First-principles data

the gas-phase dissociative electron attachment e⁻ + OsMe2 → OsMe + CH3⁻ was studied in CCSD(T)//ωB97X-D3(BJ) (remark: not checked against measurements), where its thermochemical threshold at 0 K equals 2.58 eV.